Relaxed structures from a DFT study of a free-standing (010) film of 10 cation layers cut from β (C2/m) Ga2O3; indexed on a 12.2 × 3.0 × 5.8 Å cell, with 2 H2O taken up on each face per 69 Å² cell

They can include metastable forms, forms that only their symmetry keeps from distorting, and reference structures, such as a clean host or a free molecule. Many lattices were held, and may come from another functional. Learned potentials proposed many of the starting structures, and made any amorphous part.

A film (40 Ga, 8 H and 64 O atoms), relaxed in r2SCAN+rVV10:
112
Lattice="5.8131 0 0 2.8975 11.8942 0 0 0 31.2" pbc="T T F"
H 3.619 11.748 6.996
H 6.428 11.811 7.098
O 4.402 0.014 7.515
O 4.445 11.838 7.492
H 0.679 1.638 8.315
H 8.008 10.324 8.327
Ga 4.262 1.117 8.957
O 5.937 1.991 9.041
O 2.881 5.856 9.016
O 5.813 6.031 9.012
O 2.743 9.902 9.028
Ga 4.422 10.76 8.965
O 2.833 2.283 9.078
O 5.859 9.604 9.082
Ga 2.978 4.117 9.413
Ga 5.719 7.77 9.413
O 4.282 0.043 10.49
Ga 5.82 4.999 10.509
Ga 2.877 6.888 10.512
O 4.428 11.844 10.488
Ga 1.397 1.895 10.568
Ga 7.301 9.991 10.57
O 1.53 3.89 10.683
O 4.3 3.964 10.743
O 4.396 7.924 10.742
O 7.168 7.996 10.683
Ga 4.361 1.038 12.054
O 5.993 1.877 12.076
O 2.78 2.048 12.105
O 5.85 5.935 12.135
O 2.848 5.956 12.141
O 5.922 9.839 12.105
O 2.71 10.007 12.077
Ga 4.341 10.846 12.056
Ga 3.017 4.043 12.224
Ga 5.681 7.848 12.225
O 4.299 0.047 13.61
Ga 1.36 1.863 13.622
Ga 5.824 4.874 13.635
Ga 2.879 7.021 13.64
Ga 7.346 10.019 13.63
O 4.403 11.832 13.617
O 1.59 3.867 13.655
O 4.23 3.958 13.703
O 4.471 7.94 13.702
O 7.11 8.023 13.658
Ga 4.351 1.072 15.139
O 5.967 1.942 15.137
O 2.738 9.932 15.15
Ga 4.354 10.803 15.148
O 2.761 2.05 15.156
Ga 2.985 4.059 15.185
O 5.856 5.912 15.166
O 2.848 5.996 15.18
Ga 5.713 7.843 15.192
O 5.95 9.835 15.165
Ga 1.366 1.866 16.649
O 4.308 0.036 16.664
O 1.585 3.893 16.668
O 4.207 3.996 16.687
Ga 5.815 4.888 16.701
Ga 2.893 7.025 16.715
O 4.493 7.927 16.692
O 7.114 8.008 16.702
Ga 7.351 10.008 16.678
O 4.399 11.825 16.683
O 5.962 1.936 18.147
Ga 4.347 1.068 18.192
O 2.76 2.054 18.162
Ga 2.978 4.069 18.164
O 5.829 5.926 18.228
Ga 5.706 7.848 18.197
O 5.957 9.825 18.222
O 2.75 9.928 18.2
Ga 4.365 10.803 18.223
O 2.829 6.008 18.253
Ga 1.355 1.857 19.648
O 1.537 3.895 19.619
O 4.298 0.033 19.714
O 4.199 3.968 19.69
O 4.457 7.945 19.682
Ga 7.385 10.021 19.726
Ga 5.772 4.901 19.78
Ga 2.871 6.997 19.831
O 7.136 8.054 19.817
O 4.399 11.831 19.754
O 5.87 2.006 21.074
O 2.75 2.098 21.121
Ga 2.835 4.028 21.058
O 6.105 5.985 21.224
Ga 5.596 7.872 21.179
Ga 4.291 1.077 21.259
O 3.131 5.886 21.289
O 5.946 9.854 21.318
O 2.773 10.03 21.299
Ga 4.379 10.914 21.371
O 1.776 3.879 22.648
Ga 1.041 2.135 22.661
Ga 7.331 10.245 22.714
O 4.141 0.152 22.821
O 1.58 0.252 22.814
O 4.786 7.834 22.801
H 2.575 0.237 23.035
Ga 6.628 5.466 22.973
Ga 3.626 6.494 23.064
O 4.897 5.131 23.64
O 1.976 6.579 23.787
O 5.578 2.474 23.932
H 4.798 4.193 23.922
H 7.432 8.358 24.098
H 5.096 1.667 24.154
O 7.43 9.33 24.204
